We ran hybrid DFT (HSE06) on nitrogen on the oxygen site near the interface of a-HfO₂ on a-In₃GaZn₂O₈ (a-In₃GaZn₂O₈ side of interface 1, d = 6.4 Å) (remark: one site in one model; shallow levels aren't counted; includes a wider rearrangement of the stack; a more oxidized form may be more stable; its depth differs with its charge) and found that its most stable defect charge state with the Fermi energy at the amorphous In₃GaZn₂O₈ valence-band edge is 5 e.